DFT results

AlMe3 adsorbed on amorphous SiO2 with 2.1 OSiMe3 and 2.1 OH per nm², adsorbed without dissociation, 0.69/nm² / ωB97M-V//r2SCAN+rVV10 (remark: not checked against measurements; distant slab atoms move, so it may depend on the cell's size; one small patch, and a learned potential made the glass; counts from the monomer, though the vapour can be largely dimers; the surface is metastable, as it has a lower form) / E<sub>slab</sub>+ads − E<sub>slab</sub> − E<sub>ads</sub>,free: -1.16 eV
AlMeCl2 adsorbed on amorphous HfO2 with 6.7 OH per nm², coverage 0.84 per nm², intact / ωB97M-V//r2SCAN+rVV10 (remark: not checked against measurements; partly dissociated, with a bond stretched by over 18%; one small patch, and a learned potential made the glass; counts from the monomer, though the vapour can be largely dimers) / E<sub>slab</sub>+ads − E<sub>slab</sub> − E<sub>ads</sub>,free: -2.77 eV
(1,5-cyclooctadiene)(ethylcyclopentadienyl)iridium adsorbed on hydroxylated α-Al2O3(0001), with 15.3 bridging OH per nm², coverage 0.73 per nm², intact / r2SCAN+rVV10 (remark: not checked against measurements) / E<sub>slab</sub>+ads − E<sub>slab</sub> − E<sub>ads</sub>,free: -0.98 eV
Si(nPr)(OMe)3 adsorbed on Si(100)-(2×1), with one H on each dimer atom, adsorbed without dissociation, 0.42/nm² / ωB97M-V//r2SCAN+rVV10 (remark: not checked against measurements) / E<sub>slab</sub>+ads − E<sub>slab</sub> − E<sub>ads</sub>,free: -0.59 eV
SiH<sub>4</sub> on the (110) surface of molybdenum precovered with 6.2 bromine atoms per nm², surface cell area 1.12 nm² / r2SCAN+rVV10//rev-vdW-DF2 (remark: the same calculation in rev-vdW-DF2 missed its lab check on clean surfaces; an adsorbed state may be short-lived; it may split as it lands) / chemisorption or physisorption energy (negative if bound): -1.53 eV / adsorption energy penalty vs. the clean surface (positive = weaker binding): 1.25 eV
atomic Cl adsorbed on fluorinated monoclinic ZrO2(001), with 7.5 bridging F per nm², 0.93/nm² coverage / RPBE-D3//r2SCAN+rVV10 (remark: not checked against measurements) / E<sub>slab</sub>+ads − E<sub>slab</sub> − E<sub>ads</sub>,free: -0.86 eV / adsorption energy E<sub>ads</sub>, with ½ E(Cl<sub>2</sub>) as the adsorbate reference: 0.43 eV
CHF3 adsorbed on bare Ru(0001), coverage 0.99 per nm², intact / vdW-DF2 (remark: the same calculation in r2SCAN+rVV10 missed its lab check) / E<sub>slab</sub>+ads − E<sub>slab</sub> − E<sub>ads</sub>,free: -0.18 eV
ClF<sub>3</sub> on hydroxylated anatase TiO<sub>2</sub>(001) with 4.7 terminal OH per nm², adsorbed without dissociation, 0.78/nm² / HSE06-D3//r2SCAN+rVV10 (remark: not checked against measurements; partly dissociated, with a bond stretched by over 18%; the real surface's reconstruction is left out) / E<sub>slab</sub>+ads − E<sub>slab</sub> − E<sub>ads</sub>,free: -0.66 eV